[r²SCAN+U] Pb4VSb3O13 (space group Cm): electric field gradient V_zz at V = -6.22 ×10²¹ V/m², vanadium electric field gradient (EFG) asymmetry parameter = 1, magnitude of e²qQ/h at the V site = 7.83 MHz, highest V NQR frequency = 1.50 MHz